[r2SCAN+rVV10] bare Ta(110), reaction SiMe3(NMe2) → C5H14NSi* + H* (by C-H scission; SiMe3(NMe2) = (dimethylamino)trimethylsilane), 1.23 nm² cell: d_TS(C–H) of the bond cleaved in the reaction = 1.33 Å, lower bound on the imaginary frequency of the transition state = 722 cm⁻¹, zero-point energy of the transition state less that of the separated reactants = -0.10 eV